DFT (PBEsol) run on a single Au adatom at a B step (with a triangular microfacet) of Ag(111) (remark: the same calculation in r2SCAN+rVV10 missed its lab check on barriers) finished: Ea for hopping on the upper terrace = 0.085 eV, energy barrier for hops parallel to the step, at its lower edge = 0.444 eV, E_hop for descent over the step (from the upper edge) = 0.397 eV, Ehrlich–Schwoebel barrier for hopping (step-descent saddle energy minus terrace saddle energy) = 0.251 eV, exchange barrier for interlayer transport down the step, measured from the upper-edge site = 0.188 eV, ES barrier for descent by exchange, E_saddle(step) − E_saddle(terrace) = 0.042 eV